First-principles data

F2 adsorbed on fluorinated monoclinic HfO2(001), with 7.6 bridging F per nm², coverage 0.95 per nm², intact | r²SCAN+rVV10 (remark: one of several forms of this termination; the surface is metastable, as it has a lower form; at best metastable, as a reacted form is lower in r2SCAN+rVV10) | shortest bond from adsorbate F to surface Hf: 2.55 Å | largest change in F-F bond length on adsorption: 0.007 Å